gallium monoarsenide
functional: GW (G0W0@PBE)
computed band gap Eg: 1.3 eV
measured: band gap 1.42 eV (cubic, direct)

rock-salt RbF (Fm-3m)
functional: GGA-PBE
computed band gap Eg: 5.5 eV
measured: band gap 10.4 eV

HfTiC2 (I41/amd)
functional: r²SCAN
computed band gap Eg: 0.0 eV

Nb2MoN3 (P-6m2)
functional: DFT-LDA
computed band gap Eg: 0.0 eV

cubic potassium tantalum oxide, ε_biax = +0.75% in the (001) plane
functional: SCAN
computed band gap Eg: 2.5 eV
measured: unstrained KTaO3 (perovskite, Pm-3m): band gap 3.5 eV (approximate)

gallium monophosphide, P = 0.5 GPa
functional: GW (G0W0@PBE)
computed band gap Eg: 2.2 eV
measured: GaP (sphalerite, F-43m) at ambient pressure: band gap 2.24 eV (298 K)

SiGe (Imm2)
functional: DFT-LDA
computed band gap Eg: 0.0 eV
measured: Si0.5Ge0.5 (alloy, amorphous): optical gap 1.45 eV (film, hydrogenated a-Si,Ge:H, about 50 at.% Ge, glow discharge, Tauc plot)

rock salt strontium monoselenide, -0.75% strain applied along the [001] axis
functional: MS2
computed band gap Eg: 2.6 eV
measured: unstrained SrSe (NaCl type, Fm-3m): band gap 3.81 eV (single crystal, 2 K, indirect, X conduction band to Gamma valence band)